Crystal  Space group  Case  Method  Remark  Result
Ti₃Co  Immm  shear strain of +1.5% between the [100] and [001] directions  PBEsol  -  electronic DOS in a window of about ±0.2 eV centered on the Fermi energy 1.189 states/eV per atom; mean Fermi speed 2.424 10⁵ m/s; elastic strain energy 0.668 meV/atom; tangential stress 0.993 GPa
TiCo₃B  Pm3̄m  lattice fixed to that of ZrCo₃B  rSCAN  -  electronic DOS in a window of about ±0.2 eV centered on the Fermi energy 0.595 states/eV per atom; spin polarization ratio near the Fermi energy 26.19 %; largest local spin magnetic moment μ_spin 1.270 μB
La₂FeNiO₆  R3̄  -  rVV10  -  electronic DOS in a window of about ±0.2 eV centered on the Fermi energy 0.437 states/eV per atom; spin polarization ratio near the Fermi energy -96.77 %; largest local spin magnetic moment μ_spin 2.105 μB
Lu₂RuNi₃  R3̄m  -  HSE06  -  electronic DOS in a window of about ±0.2 eV centered on the Fermi energy 0.691 states/eV per atom
Nb₄Cu  C2/m  -  PBEsol  -  electronic DOS in a window of about ±0.2 eV centered on the Fermi energy 0.976 states/eV per atom; modulus of rigidity (Hill average) 48.11 GPa; Hill Young's modulus E_H 132.0 GPa; VRH Poisson's ratio 0.372; polycrystalline longitudinal elastic wave velocity v_l 5.187 km s⁻¹; transverse elastic wave velocity in the polycrystal 2.341 km s⁻¹
IrMnTe₄  P2/m  -  N12  -  electronic DOS in a window of about ±0.2 eV centered on the Fermi energy 0.541 states/eV per atom; spin polarization ratio near the Fermi energy -9.80 %; largest local spin magnetic moment μ_spin 3.005 μB
Sc₄HfCd  P4/mmm  -  r²SCAN+rVV10  -  electronic DOS in a window of about ±0.2 eV centered on the Fermi energy 1.377 states/eV per atom
SrHg2Si2  I4/mmm  -  LAK  -  electronic DOS in a window of about ±0.2 eV centered on the Fermi energy 0.318 states/eV per atom
YPd₆Zn  P4/mmm  -  HSE06  -  electronic DOS in a window of about ±0.2 eV centered on the Fermi energy 0.619 states/eV per atom
Hf₃WAl₂  P3̄m1  -  WC  -  electronic DOS in a window of about ±0.2 eV centered on the Fermi energy 0.284 states/eV per atom
LiRhPdZn  F4̄3m  -  PBEsol  -  electronic DOS in a window of about ±0.2 eV centered on the Fermi energy 0.529 states/eV per atom; mean Fermi speed 5.389 10⁵ m/s; modulus of rigidity (Hill average) 54.89 GPa; Hill Young's modulus E_H 146.0 GPa; c11 184.9 GPa; c12 121.8 GPa
ScZn₂  P3̄m1  -  WC  -  electronic DOS in a window of about ±0.2 eV centered on the Fermi energy 0.569 states/eV per atom
Mg₂Y  I4/mmm  -  r2SCAN  -  electronic DOS in a window of about ±0.2 eV centered on the Fermi energy 0.805 states/eV per atom; mean Fermi speed 4.721 10⁵ m/s; modulus of rigidity (Hill average) 22.26 GPa; Hill Young's modulus E_H 56.67 GPa; c11 62.46 GPa; c12 21.74 GPa
YSc₂N  R3̄m  -  PBEsol  -  electronic DOS in a window of about ±0.2 eV centered on the Fermi energy 1.049 states/eV per atom; mean Fermi speed 2.017 10⁵ m/s; modulus of rigidity (Hill average) 36.97 GPa; Hill Young's modulus E_H 95.19 GPa; c11 165.8 GPa; c12 51.02 GPa
LaMgPd₂Zn  I4̄m2  -  AM05  -  electronic DOS in a window of about ±0.2 eV centered on the Fermi energy 0.488 states/eV per atom
Si₃CSn₂  Imm2  -1.5% equibiaxial strain in (100)  mBEEF  -  electronic DOS in a window of about ±0.2 eV centered on the Fermi energy 0.077 states/eV per atom
ZrVNb₂N₄  P3m1  lattice fixed to that of ZrTaNb₂N₄  r2SCAN  -  electronic DOS in a window of about ±0.2 eV centered on the Fermi energy 0.274 states/eV per atom
Hf3Si2  P4/mbm  -  OFR2  -  electronic DOS in a window of about ±0.2 eV centered on the Fermi energy 0.689 states/eV per atom
Ru₃Pt₂Ni  P4/mmm  +0.75% equibiaxial strain in (100)  optB86b-vdW  -  electronic DOS in a window of about ±0.2 eV centered on the Fermi energy 1.368 states/eV per atom; elastic strain energy 2.246 meV/atom; avg. in-plane stress (+ = tension) 3.652 GPa
Ti₂Rh  I4/mmm  -3.6% equibiaxial strain in (001), other strain components zero  SG4  doubtful: the average over energy may be far from the value at the Fermi level itself, and can even change the other way  electronic DOS in a window of about ±0.2 eV centered on the Fermi energy 0.400 states/eV per atom
ordered ZnS₀.₄Se₀.₆  R3̄m  -  r2SCAN  -  electronic DOS in a window of about ±0.2 eV centered on the Fermi energy 0.160 states/eV per atom
Pt₃Cd₂Cu  P3̄m1  -  WC  -  electronic DOS in a window of about ±0.2 eV centered on the Fermi energy 0.544 states/eV per atom
Ca₂HfZrSb₄  P2/m  -  rVV10  -  electronic DOS in a window of about ±0.2 eV centered on the Fermi energy 0.218 states/eV per atom
PtAgCu₂  I4/mmm  -  PBEsol  -  electronic DOS in a window of about ±0.2 eV centered on the Fermi energy 0.277 states/eV per atom; mean Fermi speed 8.681 10⁵ m/s; modulus of rigidity (Hill average) 53.64 GPa; Hill Young's modulus E_H 146.5 GPa; c11 259.5 GPa; c12 120.3 GPa
Pt₂AgZn  P4/mmm  -  BLYP  -  electronic DOS in a window of about ±0.2 eV centered on the Fermi energy 0.342 states/eV per atom
Hf₂CTe  R3̄m  -  HSE06  -  electronic DOS in a window of about ±0.2 eV centered on the Fermi energy 0.280 states/eV per atom; mean Fermi speed 3.900 10⁵ m/s
La₃Zn₂Sn  P4/mmm  -  HSE03  -  electronic DOS in a window of about ±0.2 eV centered on the Fermi energy 0.761 states/eV per atom
V₂NbNi  P4/mmm  -  r2SCAN  -  electronic DOS in a window of about ±0.2 eV centered on the Fermi energy 1.388 states/eV per atom; mean Fermi speed 2.438 10⁵ m/s
LaPt₂Sn  R3̄m  lattice fixed to that of LaPt₂Ga  vdW-DF2  -  electronic DOS in a window of about ±0.2 eV centered on the Fermi energy 0.661 states/eV per atom; mean Fermi speed 5.601 10⁵ m/s
PtPbBiO₆  P312  -  HSE03  -  electronic DOS in a window of about ±0.2 eV centered on the Fermi energy 0.290 states/eV per atom; modulus of rigidity (Hill average) 52.44 GPa; Hill Young's modulus E_H 135.4 GPa; c11 232.7 GPa; c12 113.0 GPa; c13 71.05 GPa
Hf₃P₄  R3̄m  -  r2SCAN  doubtful  electronic DOS in a window of about ±0.2 eV centered on the Fermi energy 0.395 states/eV per atom
Ca₂YZn₃  P4/mmm  -  PBEsol  -  electronic DOS in a window of about ±0.2 eV centered on the Fermi energy 0.726 states/eV per atom; modulus of rigidity (Hill average) 26.29 GPa; Hill Young's modulus E_H 65.93 GPa; c11 64.72 GPa; c12 36.99 GPa; c13 32.85 GPa